vacancy-ordered double perovskite Cs2HfCl6; r²SCAN+rVV10; energy of formation: -2.41 eV per atom
cubic Tl2ReCl6 (thallium rhenium chloride) [Fm-3m, #225]; r²SCAN+rVV10; electron density of states mass: 1.7 m_e; effective density of conduction states at 300 K: 5.5e+19 per cm³; distance to the next conduction band of its spin: 0.14 eV; hole mass: 2.6 m_e; hole density of states mass: 3.9 m_e; effective density of valence states at 300 K: 2e+20 per cm³